Compound, Symmetry, Case, Theory, Remark, Result, measured
the gas-phase dissociative ionization e⁻ + CaCl → Ca + Cl⁺ + 2 e⁻, -, -, CCSD(T)//ωB97X-D3(BJ), not checked against measurements, thermodynamic threshold energy at 0 K 16.99 eV, -
HgPt, No. 123, r2SCAN-relaxed structure, HSE06 + Boltzmann transport with a constant mean free path, not checked against measurements, "orbital MR (B ⊥ I, Bλ = 100 T nm, three-axis average) 0.41 %; orbital MR (B ⊥ I, Bλ = 1000 T nm, three-axis average) 15 %; orbital Δρ/ρ (B ∥ I, three-axis average, Bℓ = 100 T nm) 0.096 %; orbital Δρ/ρ (B ∥ I, three-axis average, Bℓ = 1000 T nm) 1.8 %", -
"Cu_2/Si(100)-(2×1) with each dimer capped by one NH2 and one H, all NH2 groups lying along one side of the row", -, energetically best arrangement flat on the substrate, r²SCAN+rVV10, may include a change of the surface itself; an atom lies within the surface, "smallest Cu-Cu separation within the cluster 2.27 Å; nearest-neighbour distance to surface H 1.74 Å; Bader net charge on the supported cluster (positive = electron-deficient) 0.01 e; cluster net spin magnetic moment from Hirshfeld analysis 0.0 Bohr magnetons; binding energy of the cluster to the surface, relative to the free cluster in the same frozen geometry (positive if bound) 3.15 eV", -
a-InGaO (In:Ga = 3:1), -, "O atom (bonded to 1 In and 2 Ga at 1.84 to 2.18 Å), melt-quench model no. 3, without defects", LAK on r²SCAN geometries, such values missed their lab check; a learned potential made the glass, nuclear quadrupole coupling constant C_Q of ¹⁷O 3.55 MHz, -
interstitial H in amorphous In-Zn oxide (In:Zn = 5:1), -, "174-atom sample no. 3, Fermi level at the conduction band minimum, against ½H2", DD-PBE0, "a learned potential made the glass; the activation energy is too high, to judge by measurements; corrected for the glass's own relaxation", "E_form,min + E_mig (long-range), charge +1 -0.24 eV", -
lutetium monosilicide, No. 63, "r2SCAN-relaxed structure, c < a < b", HSE06, -, average carrier speed at the Fermi level 6.73 ×10⁵ m/s, -
bare Co(0001) surface, -, "HfCl4 adsorbed on a full inhibitor layer of butanal (bound by butanal → C4H7O* + ½ H2; 6.1 per nm²), lateral cell area: 1.47 nm²", rev-vdW-DF2//r²SCAN+rVV10, not checked against measurements, molecular adsorption energy (negative if bound) -0.30 eV, -
gas-phase EI fragmentation pathway HfHCl3 + e⁻ → HfCl3 + H⁺ + 2e⁻, -, -, ωB97M-V//ωB97X-D3(BJ), not checked against measurements, thermodynamic threshold energy at 0 K 16.73 eV, -
ZrAl3, I4/mmm, "(101) surface, outer planes as cut: Al/Zr/Al/Al at depths of 0.0/0.5/1.0/1.5 Å, axes: 4.0 × 4.0 × 17.3 Å", r²SCAN+rVV10//rev-vdW-DF2, not checked against measurements, vacuum work function 4.4 eV, "ZrAl3 (phase not stated): work function = 3.31 eV (1400 K, approximate)"
alpha-quartz silicon dioxide, No. 154, "O(i)–As(Si) pair, ground-state configuration in each charge state", HSE06, not checked against measurements, "Ω_rel for q = -1 with EF at the valence-band maximum 29.3 Å^3; relaxation volume in charge state -1 with the Fermi level at the conduction band minimum 12.5 Å^3; ∂E^f/∂ε_biax, (001) plane, tensile ε > 0, q = -1, EF = VBM -169 meV/%; lowest slope of formation energy vs. tensile strain among defect orientations, uniaxial stress along [100], charge -1, Fermi level at the valence band maximum -100 meV/%; max ∂E_form/∂ε for [100] uniaxial stress, tension positive, maximum taken over orientations, charge state q = -1, εF = VBM -67 meV/%", -
dimolybdenum nitride, No. 141, r2SCAN-relaxed structure, HSE06 + Boltzmann transport with a constant mean free path, not checked against measurements; the lattice has imaginary phonons at 295 K in one or more functionals, "orbital MR (B ⊥ I, Bλ = 100 T nm, three-axis average) 1.4 %; orbital MR (B ⊥ I, Bλ = 1000 T nm, three-axis average) 44 %; orbital Δρ/ρ (B ∥ I, three-axis average, Bℓ = 100 T nm) 0.71 %; orbital Δρ/ρ (B ∥ I, three-axis average, Bℓ = 1000 T nm) 20 %", -
Hf on W's site in free-standing monolayer 2H-WSe2, -, -, dielectric-dependent range-separated hybrid r²SCAN, such values missed their lab check, trap level Et − Ev (1+/0) 0.19 eV; trap depth Ec − Et (1+/0) 2.38 eV; vacuum-referenced (+1/0) charge transition level -5.57 eV; trap level Et − Ev (0/1−) 1.00 eV; trap depth Ec − Et (0/1−) 1.58 eV; vacuum-referenced (0/-1) charge transition level -4.77 eV, -
low-k organosilicate glass (SiCOH) with a 1:1 CH3:Si ratio (Si22C22O33H66 supercell), -, "one H2O molecule, in the limiting constriction of one cell, whose centre lies 1.9 Å from the nearest atom of the undistorted network, shortest contact 1.97 Å for H···H", r²SCAN+rVV10, the glass is a bond-switching model; a lower path may be missing, site-to-site jump distance across the barrier 1.6 Å; largest shift in position of a glass atom from before to after the hop 0.4 Å; Em of that single hop from its higher-energy site (coarser settings) 0.03 eV; activation energy for that single hop out of the deeper well (coarser computational settings) 0.04 eV, -
Ru_2 cluster adsorbed on Ir(111), -, "lowest-energy structure found, unreacted with the surface", RPBE, the same calculation in r2SCAN+rVV10 missed its lab check, "per-atom dissociation energy of the supported cluster into isolated adatoms 0.28 eV; single-atom removal energy, referenced to an isolated adatom on the surface 0.57 eV; E/atom above the bulk metal 1.39 eV; Eb = (E_slab + n E_atom − E_cluster/slab)/n 4.59 eV", -
silicon carbide, No. 186, "4H phase, stretched in the [10-11] direction, transverse and shear stresses relaxed", HSE06 on r²SCAN geometries, on a coarse k-mesh that may miss the band edges, Eg at the highest stress reached with r2SCAN 1.12 eV, -
"(In, Y)-codoped w-AlN with In on 8.33% and Y on 8.33% of cation sites", -, "zero stress, one Al40In4Y4N48 special quasirandom structure (SQS)", PBEsol, the same calculation in r2SCAN+rVV10 missed its lab check, "εxx^∞ (x ⊥ c) 5.08; ε∞,∥ 5.28", -
breakdown of W(C2H5)F5 already adsorbed on tungsten (110) into WF5* and C2H5*, -, -, harmonic transition-state theory on rev-vdW-DF2, "this method missed its lab check on barriers; only an estimate, as no saddle converged; a reactant or product has no intact minimum", "log10 of the reverse rate coefficient in s⁻¹ per surface site at 300 °C, for unit coverages of the reacting species -0.8", -
gaseous TeO3, -, name: tellurium trioxide, ωB97X-D3(BJ), -, net Hirshfeld charge on the Te atom 0.97 e; Hirshfeld charge per O atom -0.32 e, -
SnCu3, No. 194, -, r²SCAN + Boltzmann transport with electron-phonon scattering, this method missed its lab check on Hall coefficients for a constant mean free path, "ordinary RH at 295 K (H ∥ a, low-field limit, negative if electron-like) 0.797 ×10⁻¹⁰ m³/C; weak-field ordinary Hall constant at 295 K for a c-axis field (positive if hole-like) 1.11 ×10⁻¹⁰ m³/C; direction-averaged initial slope dρ_H/dB of the ordinary Hall resistivity at 295 K (negative if electron-like) 0.902 ×10⁻¹⁰ m³/C; phonon-limited μH at 295 K (from directional averages) 13 cm² V⁻¹ s⁻¹", -
gas-phase reaction TiCp(NMe2)3 + SiH4 → TiCpH(NMe2)2 + SiH3(NMe2), -, -, PBE0-D3(BJ), not checked against measurements; a lower saddle may have been missed, "HTS − ΣH(separated reactants) at 298 K, one step 74.5 kJ/mol; entropy of activation at 298 K and 1 bar (elementary step, from separated reactants) -181 J/(mol K)", -
aqueous-phase cleavage of the SiF2-Si backbond by HF on an edge of the H-capped Si10 cage model of Si(100), -, "3 additional explicit H₂O, etchant at 1 mol L⁻¹, associative reaction path", LC-ωPBE-D3(BJ)/SMD//B3LYP-D4, this method missed its lab check, "Gibbs free energy of association of the separated reactants into the reactant complex at 25 °C 34.2 kJ/mol; Gibbs energy of the addition intermediate at 25 °C measured from the isolated reactants 20.9 kJ/mol; ΔG(TS2) vs. separated reactants (Si–Si cleavage, 2 H transfers, 25 °C) 85.6 kJ/mol; G_rel of the product complex (25 °C, reference: infinitely separated reactants) -60.1 kJ/mol", -
a 3-layer stack of WS2 in AbA CaC AcA stacking, -, "sites lettered from the bottom, anions in capitals", LDA, not checked against measurements, valence band maximum with respect to the top-surface vacuum level -5.344 eV; energy of the conduction band bottom with the top-side vacuum level set to zero -4.256 eV, -
"In-Ga-Zn oxide (amorphous, 2:1:1 metal atomic ratio)", -, "O atom (bonded to 2 Ga and 1 Zn; to 1 In, 1 Ga and 1 Zn without the defect; 1.89 Å from the defect) at an O vacancy holding one H (charge -1; as H on metal; the missing O was bonded to 2 Ga and 1 Zn; nearest metals Ga at 1.7 Å, Ga at 1.9 Å, Zn at 2.4 Å, Ga at 2.6 Å and Ga at 3.7 Å)", HSE06 on r²SCAN geometries, "such values missed their lab check; a learned potential made the glass; the structure isn't a minimum in HSE06; metals trap two of the electrons, and in HSE06 such forms are almost never as stable as charge +1", nuclear quadrupole coupling constant C_Q of ¹⁷O -3.52 MHz, -
interstitial-type H defect near the boundary of non-crystalline Al2O3 on non-crystalline InGaZn4O7, -, "site in a-Al2O3 at 4.0 Å from interface no. 1, bound to 1 O in the +1 state and to 2 Al in the -1 state", TASK, one site in one model; one charge is only metastable; the same calculation in HSE06 missed its lab check, defect level (+1/-1) above EV of a-InGaZn4O7 2.95 eV, -
"loss of one H atom from adsorbed RuH(PF3) to the Ru(0001) surface, leaving Ru(PF3)* and H*", -, -, harmonic transition-state theory on r²SCAN+rVV10//rev-vdW-DF2, the same calculation in rev-vdW-DF2 missed its lab check on barriers; a bond is so stretched that an adsorbate may be little more than its pieces; a ligand is bound by another atom than usual, "log10(k1/s⁻¹), forward step, T = 200 °C 11.3; log10(k1/s⁻¹), forward step, T = 300 °C 11.6; log10(k1/s⁻¹), forward step, T = 400 °C 11.8; log10 of the reverse rate coefficient in s⁻¹ per surface site at 300 °C, for unit coverages of the reacting species 10.1", -
the reaction MoCl4* → MoCl3* + Cl* on Mo(110) precovered with 6.2 O per nm², -, 1.12 nm² cell, optB88-vdW//rev-vdW-DF2, "the same calculation in rev-vdW-DF2 missed its lab check on clean surfaces' barriers; the layer rearranges into a higher form than its reference, and a lower one may exist; it may split as it lands", activation barrier relative to the adsorbed reactant 0.43 eV, -
copper dialuminide, No. 140, "randomly distributed Cu vacancies, defect-to-lattice-site ratio 6.2:100, corresponding to 19% of the copper positions", PBEsol, -, "root-mean-square displacement of atoms from their ideal lattice positions 0.07 Å; largest principal strain against the perfect crystal at equal volume (in any cell, uncertain by up to 2 points) 1.4 %", -
gas-phase dissociative ionization e⁻ + HfCl3(NHtBu) → HfCl2(NHtBu) + Cl⁺ + 2 e⁻, -, -, B2GP-PLYP-D3(BJ)//ωB97X-D3(BJ), not checked against measurements, thermodynamic threshold energy at 0 K 18.25 eV, -
an O vacancy in amorphous Ga-Zn oxide (Ga:Zn = 5:1), -, 174-atom sample no. 2, HSE06, a learned potential made the glass; not checked against measurements; the RPA puts such levels lower in energy, EC − ε(+2/0) with each charge state at its lowest-energy site 0.28 eV, -
low-density amorphous InGaZnO4 (5.53 g/cm³), -, "In atom (bonded to 4 O at 2.01 to 2.12 Å), melt-quench model no. 5, without defects", r²SCAN with semicore states, "such values missed their lab check, which had only other elements; a learned potential made the glass", ¹¹⁵In C_Q -289 MHz, -
a-HfO2 (6.7 OH/nm²), -, "reaction O-[C4H12NSi]* + HfCpCl3 → O-Hf(C5H5)Cl2* + [C4H12NSi]Cl (HfCpCl3 = trichloro(cyclopentadienyl)hafnium) at a full inhibitor layer of bis(dimethylamino)dimethylsilane (bound by SiMe2(NMe2)2 + H* → SiC4H12N* + C2H7N; 1.7 per nm²), lateral cell area: 1.19 nm²", ωB97M-V//r²SCAN+rVV10, not checked against measurements; an unconfirmed saddle; one patch of a glass that a learned potential made, TS energy relative to separated reactants 1.31 eV; barrier height measured from the adsorbed state 1.96 eV, -
gas-phase dissociative electron attachment e⁻ + SiMe3(O2CH) → SiMe3 + O2CH⁻, -, -, B2GP-PLYP-D3(BJ)//ωB97X-D3(BJ), not checked against measurements, thermodynamic threshold energy at 0 K 1.89 eV, -